Calculated properties

When [Ti(C5HF6O2)(OH)3(H2O)](aq) (distorted octahedral, singlet, ligand bound by 2 carbonyl O; ligand, in any protonation state: hexafluoroacetylacetonate) is calculated with ωB97M-V/SMD//B3LYP-D4 with no outer waters, the lowest Wiberg bond order from Ti to the ligand's carbonyl O is 0.32, the highest Wiberg bond order from Ti to the ligand's carbonyl O is 0.36, the lowest Ti–OH Wiberg bond index is 0.98, the maximum titanium–hydroxide bond order (Wiberg) is 1.00 and the Wiberg bond order between Ti and coordinated water is 0.23.